Computed values

Mo2ZrO8 (C2/m) by r²SCAN+rVV10 → field gradient Vzz (Zr) 3.79 ×10²¹ V/m², field gradient's asymmetry (Zr) 0.10, quadrupole coupling size (Zr) 16.1 MHz, highest NQR line (Zr) 4.83 MHz, field gradient Vzz (Mo) 8.83 ×10²¹ V/m², field gradient's asymmetry (Mo) 0.89
Lu5Co4Ge10 (P4/mbm) by r²SCAN → field gradient Vzz (Co) 3.18 ×10²¹ V/m², field gradient's asymmetry (Co) 0.58, quadrupole coupling size (Co) 32.3 MHz, highest NQR line (Co) 6.69 MHz
Y2TeS2 (P-3m1) by r²SCAN+rVV10 → field gradient Vzz (Y) 2.71 ×10²¹ V/m², field gradient's asymmetry (Y) 0.00, field gradient Vzz (Te) -1.62 ×10²¹ V/m², field gradient's asymmetry (Te) 0.00, field gradient Vzz (S) -1.02 ×10²¹ V/m², field gradient's asymmetry (S) 0.00
CrSi4O10 (P-1) by r²SCAN+U → field gradient Vzz (Cr) -7.07 ×10²¹ V/m², field gradient's asymmetry (Cr) 0.14, quadrupole coupling size (Cr) 25.6 MHz, highest NQR line (Cr) 12.9 MHz
K4La3CeTe8 (R-3m) by r²SCAN+rVV10 → field gradient Vzz (La) 1.76 ×10²¹ V/m², field gradient's asymmetry (La) 0.13, quadrupole coupling size (La) 8.75 MHz, highest NQR line (La) 1.87 MHz
Ga2Rh4MgY (P4/mmm) by r²SCAN → field gradient Vzz (Y) 0.91 ×10²¹ V/m², field gradient's asymmetry (Y) 0.00, field gradient Vzz (Mg) 0.12 ×10²¹ V/m², field gradient's asymmetry (Mg) 0.00, quadrupole coupling size (Mg) 0.572 MHz, highest NQR line (Mg) 0.172 MHz
Rh2PdMnS8 (P2/m) by r²SCAN → field gradient Vzz (Mn) 0.48 ×10²¹ V/m², field gradient's asymmetry (Mn) 0.55, quadrupole coupling size (Mn) 3.81 MHz, highest NQR line (Mn) 1.09 MHz, field gradient Vzz (Rh) 3.82 ×10²¹ V/m², field gradient's asymmetry (Rh) 0.16
In5TlSe8 (C2/m) by r²SCAN+rVV10 → field gradient Vzz (Tl) 10.8 ×10²¹ V/m², field gradient's asymmetry (Tl) 0.58
Rb2SeCl4 (I4/mmm) by r²SCAN+rVV10 → field gradient Vzz (Cl) 17.7 ×10²¹ V/m², field gradient's asymmetry (Cl) 0.08, quadrupole coupling size (Cl) 35.0 MHz, highest NQR line (Cl) 17.5 MHz
Zn5Au12Cu2 (C2/m) by r²SCAN → field gradient Vzz (Cu) 1.53 ×10²¹ V/m², field gradient's asymmetry (Cu) 0.26, quadrupole coupling size (Cu) 8.15 MHz, highest NQR line (Cu) 4.12 MHz
ordered BiIn0.5Ga0.5O3 (P2_1/c) by r²SCAN → field gradient Vzz (Bi) -11.9 ×10²¹ V/m², field gradient's asymmetry (Bi) 0.66, quadrupole coupling size (Bi) 121 MHz, highest NQR line (Bi) 19.5 MHz, field gradient Vzz (In) -3.23 ×10²¹ V/m², field gradient's asymmetry (In) 0.71
TaPdNiTe3 (P2_1/m) by r²SCAN+rVV10 → field gradient Vzz (Ni) 2.98 ×10²¹ V/m², field gradient's asymmetry (Ni) 0.15, quadrupole coupling size (Ni) 11.7 MHz, highest NQR line (Ni) 5.87 MHz, field gradient Vzz (Pd) -5.22 ×10²¹ V/m², field gradient's asymmetry (Pd) 0.40